## NaTi5O4 [P-3m1], rich: Na
r²SCAN+rVV10 results
surface formation energy of the most favourable termination of the easiest face at the Na-rich extreme: 1.16 J/m2